With MACE-MPA-0+D3(BJ) (machine-learned potential), we obtain for antiperovskite SnSr3O (under uniaxial strain of +0.8% in the [001] direction) a strain energy Es of 0.443 meV atom⁻¹ and a uniaxial stress σ (positive in tension) of 0.663 GPa.

Calculations on monoclinic ZnHg2Cd2Se5 in Cm (+1.5% (001) biaxial strain) with PET-OMAD-S (machine-learned potential) yield a strain energy Es of 2.202 meV atom⁻¹ and an average in-plane stress (tensile positive) of 0.864 GPa.

With PET-OMat-S (machine-learned potential), we obtain for trigonal silver aluminum diselenide (AgAlSe2) in P3m1 (-1.5% (0001) biaxial strain) a strain energy Es of 3.490 meV atom⁻¹ and an average in-plane stress (tensile positive) of -1.735 GPa.

With DFT (PBEsol), we obtain for pyrite-type SiN2 (under uniaxial strain of +0.5% in the [110] direction) a strain energy Es of 0.448 meV atom⁻¹ and a uniaxial stress σ (positive in tension) of 3.916 GPa.

With rVV10, we obtain for monoclinic AlGa2Te3 in C2/m (under uniaxial strain of +1.2% in the [010] direction) a strain energy Es of 0.741 meV atom⁻¹ and a uniaxial stress σ (positive in tension) of 0.619 GPa.

Calculations on α-silver gallate in R-3m (under uniaxial strain of +1.5% in the [1-100] direction) with BEEF-vdW yield a strain energy Es of 1.440 meV atom⁻¹ and a uniaxial stress σ (positive in tension) of 2.573 GPa.

Calculations on rhombohedral GeAs2Te4 in R-3m (under uniaxial strain of -3.6% in the [1-100] direction, other dimensions fixed) with r2SCAN+rVV10 yield a strain energy Es of 12.14 meV atom⁻¹ and a uniaxial stress σ (positive in tension) of -4.022 GPa.

Calculations on rhombohedral Zn2STe in R3m ([0001]–[1-100] shear strain: +5.4%) with PET-OMat-S (machine-learned potential) yield a strain energy Es of 4.999 meV atom⁻¹ and a shear stress τ of 1.223 GPa.

With PET-MAD-S 1.6+D3(BJ) (machine-learned potential), we obtain for trigonal Ga6In2Se7S in P3m1 (+1% (0001) biaxial strain) a strain energy Es of 1.724 meV atom⁻¹ and an average in-plane stress (tensile positive) of 1.075 GPa.

Calculations on trigonal Sn2GeSi5 in P3m1 (+1.6% biaxial strain in (0001), no Poisson relaxation) with PET-OMat-S (machine-learned potential) yield a strain energy Es of 5.933 meV atom⁻¹ and an average in-plane stress (tensile positive) of 2.341 GPa.

Calculations on BeO in P42/mnm (+1.5% uniaxial strain along [100]) with r2SCAN+D3(BJ) yield a strain energy Es of 1.405 meV atom⁻¹ and a uniaxial stress σ (positive in tension) of 4.301 GPa.

Calculations on cubic indium mononitride (InN) in F-43m (under uniaxial strain of -1.2% in the [111] direction) with DFT (PBEsol) yield a strain energy Es of 1.395 meV atom⁻¹ and a uniaxial stress σ (positive in tension) of -2.349 GPa.

With DFT (r2SCAN), we obtain for MgZn2S3 in P3m1 (+0.5% biaxial strain in the (0001) plane) a strain energy Es of 0.419 meV atom⁻¹ and an average in-plane stress (tensile positive) of 0.716 GPa.

Calculations on orthorhombic AlGa3PAs3 in Pmm2 (under uniaxial strain of -0.75% in the [010] direction) with PET-OMat-S (machine-learned potential) yield a strain energy Es of 0.417 meV atom⁻¹ and a uniaxial stress σ (positive in tension) of -0.796 GPa.

Calculations on tetragonal Sn2CaS3 in I4/mmm (under uniaxial strain of +1.5% in the [100] direction, other dimensions fixed) with vdW-DF3-opt2 yield a strain energy Es of 1.557 meV atom⁻¹ and a uniaxial stress σ (positive in tension) of 1.506 GPa.

Calculations on orthorhombic Li2Rb2TeSe in Imma (under uniaxial strain of -1% in the [001] direction) with mBEEF yield a strain energy Es of 0.273 meV atom⁻¹ and a uniaxial stress σ (positive in tension) of -0.220 GPa.

Calculations on tetragonal Al2InN3 in I-4m2 (under uniaxial strain of +1.5% in the [110] direction) with PET-MAD-S 1.6 (machine-learned potential) yield a strain energy Es of 1.415 meV atom⁻¹ and a uniaxial stress σ (positive in tension) of 2.568 GPa.

Calculations on tetragonal BeMgGe2P4 in I-4 (-1.2% (001) biaxial strain) with CHGNet 0.3.0+D3(BJ) (machine-learned potential) yield a strain energy Es of 0.274 meV atom⁻¹ and an average in-plane stress (tensile positive) of -0.193 GPa.

Calculations on rhombohedral Cd8S6SeTe in R3m (under uniaxial strain of -1% in the [0001] direction) with DFT (PBEsol) yield a strain energy Es of 0.529 meV atom⁻¹ and a uniaxial stress σ (positive in tension) of -0.647 GPa.

Calculations on cubic calcium fluorotitanate (CaTiF6) in Fm-3m (under uniaxial strain of +1% in the [110] direction) with DFT (r2SCAN) yield a strain energy Es of 0.187 meV atom⁻¹ and a uniaxial stress σ (positive in tension) of 0.346 GPa.

With DFT (r2SCAN), we obtain for rhombohedral AlGa4As3Sb2 in R3m (-2.4% (10-10) biaxial strain) a strain energy Es of 12.93 meV atom⁻¹ and an average in-plane stress (tensile positive) of -3.459 GPa.

Calculations on rhombohedral B4PAsSb2 in R3m (under uniaxial strain of +1% in the [11-20] direction) with DFT (LDA) yield a strain energy Es of 1.156 meV atom⁻¹ and a uniaxial stress σ (positive in tension) of 2.495 GPa.

Calculations on orthorhombic TlK2Cl3 in Immm (+0.5% (100) biaxial strain) with SevenNet-0 (machine-learned potential) yield a strain energy Es of 0.134 meV atom⁻¹ and an average in-plane stress (tensile positive) of 0.126 GPa.

With r2SCAN+D3(BJ), we obtain for tetragonal WMoGa2O8F2 in P-4m2 (under uniaxial strain of +1.6% in the [100] direction) a strain energy Es of 1.989 meV atom⁻¹ and a uniaxial stress σ (positive in tension) of 3.064 GPa.

With MACE-MPA-0 (machine-learned potential), we obtain for rhombohedral BaB2GeO6 in R-3 (under uniaxial strain of -1.5% in the [0001] direction) a strain energy Es of 0.576 meV atom⁻¹ and a uniaxial stress σ (positive in tension) of -1.009 GPa.

Calculations on ScAlN2 in P3m1 (-1.6% biaxial strain in the (0001) plane) with DFT (PBEsol) yield a strain energy Es of 4.865 meV atom⁻¹ and an average in-plane stress (tensile positive) of -4.032 GPa.

Calculations on SrO3 in Aea2 (+1.5% shear strain between [100] and [010]) with WC yield a strain energy Es of 0.321 meV atom⁻¹ and a shear stress τ of 0.476 GPa.

Calculations on PbGe2Te3 in Cm (+1% biaxial strain in the (001) plane) with DFT (PBEsol) yield a strain energy Es of 1.050 meV atom⁻¹ and an average in-plane stress (tensile positive) of 0.578 GPa.

Calculations on tetragonal SnAg2MgTe4 in I-4 (under uniaxial strain of -1.2% in the [100] direction) with DFT (r2SCAN) yield a strain energy Es of 0.334 meV atom⁻¹ and a uniaxial stress σ (positive in tension) of -0.261 GPa.

Calculations on monoclinic CuAuRb2Se2 in C2/m (under uniaxial strain of +1% in the [001] direction) with DFT (r2SCAN) yield a strain energy Es of 0.407 meV atom⁻¹ and a uniaxial stress σ (positive in tension) of 0.372 GPa.

Calculations on hexagonal strontium monotelluride (SrTe) in P6_3/mmc (under uniaxial strain of +2.4% in the [11-20] direction, other dimensions fixed) with PET-MAD-S 1.6 (machine-learned potential) yield a strain energy Es of 3.917 meV atom⁻¹ and a uniaxial stress σ (positive in tension) of 1.355 GPa.

Calculations on orthorhombic Bi2CaBaO4I2 in Amm2 (+3% (001) biaxial strain) with DFT (r2SCAN) yield a strain energy Es of 13.93 meV atom⁻¹ and an average in-plane stress (tensile positive) of 3.050 GPa.